MS-B86bl predicts that rhombohedral Sn2Te3 (R-3m) (remark: doubtful: it includes the strain energy of another functional's geometry) has a formation energy of -0.1 eV per atom. DFT (LDA) gives Fe3Pd (Cmmm) (remark: doubtful: it includes the strain energy of another functional's geometry) a formation energy of 0.1 eV per atom. TM gives orthorhombic CZGSe (Aem2) (remark: doubtful: it includes the strain energy of another functional's geometry) a formation energy of -0.3 eV per atom. DFT-PBEsol predicts that trigonal RbMgCrI6 (P312) has a formation energy of -1.0 eV per atom. r²SCAN-L predicts that monoclinic Sc3Au2Ga4 (C2/m) (remark: doubtful: it includes the strain energy of another functional's geometry) has a formation energy of -0.7 eV per atom. DFT-PBEsol gives trigonal ScZrTaO6 (P-31c) a formation energy of -3.3 eV per atom. mBEEF predicts that trigonal YbAg2P2 (P-3m1) has a formation energy of -0.4 eV per atom. MACE-MPA-0 (machine-learned potential) gives InAlPAs (Pmn21) a formation energy of -0.4 eV per atom. DFT-r2SCAN predicts that NiMn2S4 (C2/m) (remark: not the ground state; doubtful: it includes the strain energy of another functional's geometry) has a formation energy of -0.6 eV per atom. MS1 predicts that Si4CSn3 (R3m) (remark: doubtful: it includes the strain energy of another functional's geometry) has a formation energy of 0.7 eV per atom. MACE-MPA-0 (machine-learned potential) predicts that orthorhombic LuHfNi2Ga4 (Amm2) has a formation energy of -0.6 eV per atom. r²SCAN+rVV10 gives rhombohedral Sc4RuCo2Zn (R-3m) a formation energy of -0.4 eV per atom.